{"compound": "CuIn2GeO6", "space_group": "P21/c", "method": "r2SCAN", "maximum atomic magnetic moment μ_max [Bohr magnetons]": 0.66, "spontaneous magnetization [T]": 0.00, "E(lowest non-FM order) − E(FM) [meV per magnetic atom]": -8}
{"compound": "ZnGeO2", "space_group": "P1", "method": "r2SCAN", "theoretical density [g/cm3]": 5.72, "energy above the convex hull of competing phases [meV/atom]": 94, "cohesive energy [eV per atom]": 4.20}
{"compound": "FeGaGe", "space_group": "Fddd", "method": "r2SCAN", "bulk modulus B0 [GPa]": 84}
{"compound": "Cr9Si7", "space_group": "P312", "method": "r2SCAN", "maximum atomic magnetic moment μ_max [Bohr magnetons]": 2.78, "spontaneous magnetization [T]": 0.00, "absolute spin polarisation at the Fermi level [%]": 0.00, "E(lowest non-FM order) − E(FM) [meV per magnetic atom]": -107}
{"compound": "MgVO3", "space_group": "Cmcm", "method": "r²SCAN+U", "heat of formation [eV per atom]": -2.75}
{"compound": "CuIn2AsSe2", "space_group": "I-4m2", "method": "HSE06 with spin-orbit coupling", "calculated band gap Eg [eV]": 0.39}
{"compound": "ordered Mg0.4Cd0.6S", "space_group": "Cmc21", "method": "r²SCAN+rVV10", "calculated band gap Eg [eV]": 2.53}
{"compound": "BeF2", "space_group": "Ia-3d", "method": "r²SCAN0", "net spin moment [μB/atom]": 0.00}
{"compound": "La2FeRhTe6", "space_group": "Cmcm", "method": "r²SCAN+rVV10", "heat of formation [eV per atom]": -1.01}
{"compound": "Co2Ni2PdAs", "space_group": "Cmcm", "method": "r2SCAN", "atomic volume [Å³ per atom]": 12.3}
{"compound": "TaIr12In3B2", "space_group": "Pn-3m", "method": "r2SCAN", "heat of formation [eV per atom]": -0.33}
{"compound": "Ga2GeO5", "space_group": "P-1", "method": "r2SCAN", "atomic volume [Å³ per atom]": 10.6}